crystal; symmetry; theory; ε_1 at 633 nm; imaginary dielectric function ε_2(633 nm)
BaSrAuGe2Si; Fmmm; r2SCAN; 7.5; 17
HfNiPtZn; I-4m2; r2SCAN; 5.6; 26
Ba4CuSb3O12; Im-3m; r2SCAN; 3.4; 1.2
La2Zn2In3; Cmcm; r2SCAN; -0.66; 27